DFT results

Li4US4 [C2/m] by r2SCAN shifted to the HSE06 gap → refractive index at long wavelengths 2.08, electronic permittivity 4.32, refractive index at 589 nm 2.18, birefringence at long wavelengths 0.180, birefringence at 589 nm 0.279, onset of direct absorption at 1 per μm 3.03 eV
orthorhombic Sr$_{2}$VN$_{3}$ [Cmcm] by r2SCAN shifted to the HSE06 gap → refractive index at long wavelengths 2.52, electronic permittivity 6.35, refractive index at 589 nm 2.86, birefringence at long wavelengths 0.050, birefringence at 589 nm 0.354, onset of direct absorption at 1 per μm 1.92 eV
monoclinic NiMoO$_{4}$·H$_{2}$O [C2/c] by r2SCAN+U shifted to the HSE06 gap → refractive index at long wavelengths 1.92, electronic permittivity 3.70, refractive index at 589 nm 1.97, birefringence at long wavelengths 0.108, birefringence at 589 nm 0.117, Abbe number 27
monoclinic MnN$_{2}$F$_{4}$ [C2/m] by r2SCAN+U+rVV10 shifted to the HSE06 gap → refractive index at long wavelengths 1.61, electronic permittivity 2.59, refractive index at 589 nm 1.64, birefringence at long wavelengths 0.212, birefringence at 589 nm 0.232, Abbe number 27
orthorhombic CsMnZr$_{6}$I$_{14}$ [Cmce] by r2SCAN+rVV10 shifted to the HSE06 gap → refractive index at long wavelengths 2.56, electronic permittivity 6.54, refractive index at 589 nm 2.85, birefringence at long wavelengths 0.023, birefringence at 589 nm 0.026, onset of direct absorption at 1 per μm 1.72 eV
triclinic C$_{16}$H$_{30}$Al$_{2}$N$_{2}$O$_{2}$ [P$\bar{1}$] by r2SCAN+rVV10 shifted to the HSE06 gap → refractive index at long wavelengths 1.68, electronic permittivity 2.83, refractive index at 589 nm 1.73, birefringence at long wavelengths 0.234, birefringence at 589 nm 0.297, Abbe number 19
triclinic C$_{8}$H$_{8}$OS$_{2}$ [P$\bar{1}$] by r2SCAN+rVV10 shifted to the HSE06 gap → refractive index at long wavelengths 2.04, electronic permittivity 4.16, refractive index at 589 nm 2.25, birefringence at long wavelengths 0.840, birefringence at 589 nm 1.259, onset of direct absorption at 1 per μm 2.86 eV
orthorhombic K$_{2}$Ag$_{2}$SnTe$_{4}$ [Fmm2] by r2SCAN+rVV10 shifted to the HSE06 gap → refractive index at long wavelengths 2.86, electronic permittivity 8.18, refractive index at 589 nm 3.87, birefringence at long wavelengths 0.417, birefringence at 589 nm 1.468, onset of direct absorption at 1 per μm 1.60 eV
monoclinic Cs$_{2}$TaCl$_{4}$F$_{2}$ [C2/m] by r2SCAN+rVV10 shifted to the HSE06 gap → refractive index at long wavelengths 1.68, electronic permittivity 2.82, refractive index at 589 nm 1.71, birefringence at long wavelengths 0.078, birefringence at 589 nm 0.098, onset of direct absorption at 1 per μm 2.83 eV
C4H9Br2NO2Pb2 [P-1] by r2SCAN shifted to the HSE06 gap with spin–orbit coupling → refractive index at long wavelengths 1.95, electronic permittivity 3.81, refractive index at 589 nm 2.03, birefringence at long wavelengths 0.097, birefringence at 589 nm 0.123, Abbe number 17
Ba2AmWO6 [C2/m] by r2SCAN+U shifted to the HSE06 gap → refractive index at long wavelengths 2.53, electronic permittivity 6.42, refractive index at 589 nm 2.13, birefringence at long wavelengths 0.576, birefringence at 589 nm 0.649, onset of direct absorption at 1 per μm 1.11 eV
Rb3Al2Bi3 [Cmcm] by r2SCAN shifted to the HSE06 gap with spin–orbit coupling → refractive index at long wavelengths 3.23, electronic permittivity 10.4, refractive index at 589 nm 3.26, birefringence at long wavelengths 0.931, birefringence at 589 nm 0.266, onset of direct absorption at 1 per μm 0.84 eV
NaLaSiS4 [P21] by r2SCAN shifted to the HSE06 gap → refractive index at long wavelengths 2.19, electronic permittivity 4.81, refractive index at 589 nm 2.28, birefringence at long wavelengths 0.075, birefringence at 589 nm 0.092, Abbe number 18
monoclinic LiLuW$_{2}$O$_{8}$ [P2/c] by r2SCAN shifted to the HSE06 gap → refractive index at long wavelengths 2.10, electronic permittivity 4.41, refractive index at 589 nm 2.15, birefringence at long wavelengths 0.099, birefringence at 589 nm 0.109, Abbe number 30
UCa₂K₂S₆ [C2/m, no. 12] by r2SCAN+rVV10 shifted to the HSE06 gap → refractive index at long wavelengths 2.15, electronic permittivity 4.61, refractive index at 589 nm 2.30, birefringence at long wavelengths 0.120, birefringence at 589 nm 0.176, onset of direct absorption at 1 per μm 2.88 eV
rhombohedral Ba$_{3}$InCmS$_{6}$ [R$\bar{3}$c] by r2SCAN+rVV10 shifted to the HSE06 gap → refractive index at long wavelengths 2.35, electronic permittivity 5.52, refractive index at 589 nm 2.47, birefringence at long wavelengths 0.085, birefringence at 589 nm 0.108, Abbe number 15
tetragonal La$_{2}$MoO$_{5}$ [I4/m] by r2SCAN+U shifted to the HSE06 gap → refractive index at long wavelengths 2.42, electronic permittivity 5.83, refractive index at 589 nm 2.66, birefringence at long wavelengths 0.370, birefringence at 589 nm 0.773, onset of direct absorption at 1 per μm 1.75 eV
orthorhombic K$_{2}$TlBO$_{3}$ [Pmmn] by r2SCAN shifted to the HSE06 gap → refractive index at long wavelengths 1.85, electronic permittivity 3.41, refractive index at 589 nm 1.90, birefringence at long wavelengths 0.143, birefringence at 589 nm 0.166, Abbe number 19
triclinic Er$_{2}$Zn(SO$_{4}$)$_{2}$(TeO$_{3}$)$_{2}$ [P$\bar{1}$] by r2SCAN shifted to the HSE06 gap → refractive index at long wavelengths 1.81, electronic permittivity 3.29, refractive index at 589 nm 1.84, birefringence at long wavelengths 0.082, birefringence at 589 nm 0.091, Abbe number 46
triclinic Ca$_{5}$(AsO$_{4}$)$_{3}$F [P$\bar{1}$] by r2SCAN shifted to the HSE06 gap → refractive index at long wavelengths 1.71, electronic permittivity 2.94, refractive index at 589 nm 1.73, birefringence at long wavelengths 0.018, birefringence at 589 nm 0.019, Abbe number 58; vs experimental value: Ca5(AsO4)3F (svabite, P63/m): refractive index = 1.698 (single crystal, at 589 nm, along c, natural mineral)
α-K$_{2}$ZnBr$_{4}$ by r2SCAN+rVV10 shifted to the HSE06 gap → refractive index at long wavelengths 1.72, electronic permittivity 2.96, refractive index at 589 nm 1.75, birefringence at long wavelengths 0.013, birefringence at 589 nm 0.013, Abbe number 35
monoclinic K$_{2}$CN$_{2}$ [C2/m] by r2SCAN shifted to the HSE06 gap → refractive index at long wavelengths 1.70, electronic permittivity 2.88, refractive index at 589 nm 1.73, birefringence at long wavelengths 0.432, birefringence at 589 nm 0.474, Abbe number 31
orthorhombic SrLaMnFeO$_{6}$ [Pmma] by r2SCAN+U shifted to the HSE06 gap → refractive index at long wavelengths 2.46, electronic permittivity 6.05, refractive index at 589 nm 2.71, birefringence at long wavelengths 0.094, birefringence at 589 nm 0.146, onset of direct absorption at 1 per μm 2.45 eV
monoclinic Pb$_{2}$HgO$_{2}$F$_{2}$ [C2/m] by r2SCAN shifted to the HSE06 gap → refractive index at long wavelengths 2.06, electronic permittivity 4.22, refractive index at 589 nm 2.12, birefringence at long wavelengths 0.149, birefringence at 589 nm 0.168, Abbe number 21
Fe2TiO4 [C2/c] by r2SCAN+U shifted to the HSE06 gap → refractive index at long wavelengths 2.29, electronic permittivity 5.23, refractive index at 589 nm 2.59, birefringence at long wavelengths 0.191, birefringence at 589 nm 0.572, onset of direct absorption at 1 per μm 1.97 eV
rhombohedral KBiSe$_{2}$ [R$\bar{3}$m] by r2SCAN+rVV10 shifted to the HSE06 gap → refractive index at long wavelengths 2.96, electronic permittivity 8.78, refractive index at 589 nm 3.52, birefringence at long wavelengths 0.314, birefringence at 589 nm 0.555, onset of direct absorption at 1 per μm 2.28 eV
monoclinic CsTiP$_{2}$S$_{8}$ [Cc] by r2SCAN+rVV10 shifted to the HSE06 gap → refractive index at long wavelengths 2.28, electronic permittivity 5.19, refractive index at 589 nm 2.50, birefringence at long wavelengths 0.127, birefringence at 589 nm 0.161, onset of direct absorption at 1 per μm 2.45 eV
RbSr2LaBr8 [P2/m] by r2SCAN+rVV10 shifted to the HSE06 gap → refractive index at long wavelengths 1.70, electronic permittivity 2.88, refractive index at 589 nm 1.73, birefringence at long wavelengths 0.029, birefringence at 589 nm 0.031, Abbe number 37
triclinic ZnInGaSe$_{3}$S [P1] by r2SCAN+rVV10 shifted to the HSE06 gap → refractive index at long wavelengths 2.52, electronic permittivity 6.36, refractive index at 589 nm 2.72, birefringence at long wavelengths 0.023, birefringence at 589 nm 0.040, onset of direct absorption at 1 per μm 2.46 eV
BiAl2S4 [P4/nnc] by r2SCAN shifted to the HSE06 gap → refractive index at long wavelengths 2.46, electronic permittivity 6.06, refractive index at 589 nm 2.64, birefringence at long wavelengths 0.084, birefringence at 589 nm 0.083, Abbe number 11
tetragonal Ca$_{2}$Ge$_{7}$O$_{16}$ [P$\bar{4}$b2] by r2SCAN shifted to the HSE06 gap → refractive index at long wavelengths 1.77, electronic permittivity 3.13, refractive index at 589 nm 1.79, birefringence at long wavelengths 0.004, birefringence at 589 nm 0.005, Abbe number 52
USr₂P₃ [C2/m, no. 12] by r2SCAN+rVV10 shifted to the HSE06 gap → refractive index at long wavelengths 3.18, electronic permittivity 10.1, refractive index at 589 nm 3.95, birefringence at long wavelengths 0.237, birefringence at 589 nm 0.341, onset of direct absorption at 1 per μm 1.62 eV